DFT results

Within PBEsol, the (100) facet of TaVN2 (space group #44) (t_film = 7.1 Å) is found to have an E_surf of 3.43 J/m². The (11-20) facet of Sn2GeSeTe2 (space group #156) (t_film = 4.3 Å) was studied in PBEsol (remark: doubtful: it includes the strain energy of another functional's geometry), where its E_surf equals 0.31 J/m². The (11-20) facet of RuPdSi4 (space group #166) (t_film = 4.0 Å) was studied in PET-OMat-S (machine-learned potential), where its E_surf equals 1.07 J/m². Within PBE, the (110) surface of Ti2PtZn (space group P4mm) (9.1 Å film) is found to have an E_surf of 1.48 J/m². Within PBE, the (110) facet of R-Nb2O5 (space group #12) (t_film = 3.7 Å) is found to have an E_surf of 0.57 J/m². The (0001) facet of WSn2 (space group #180) (t_film = 12.5 Å) was studied in WC (remark: doubtful: it includes the strain energy of another functional's geometry), where its E_surf equals 1.04 J/m². Within PET-OMat-S (machine-learned potential), the (100) facet of rutile GeO2 (space group #136) (t_film = 11.1 Å) is found to have an E_surf of 0.84 J/m². Within r²SCAN+SOC, the (100) surface of TiW (space group Cmmm) (9.4 Å film) (remark: doubtful: it includes the strain energy of another functional's geometry) is found to have an E_surf of 2.85 J/m².